Computed values

transition-state theory on HSE06-D3(BJ)//r2SCAN+rVV10 run on a-Al2O3 with a surface OH coverage of 7.2 per nm², MoO2Cl2 adsorbed on a full inhibitor layer of CF3COOH (bound by CF3COOH + OH* → C2O2F3* + H2O; 3.6 per nm²), lateral cell area 1.11 nm², under 10 Pa of gas (remark: not checked against measurements; one patch of a glass that a learned potential made; the slab has a lower form; with estimated vibrations) finished: log10 θ_mol,eq (fractional, non-reactive) at 400 °C = -8.4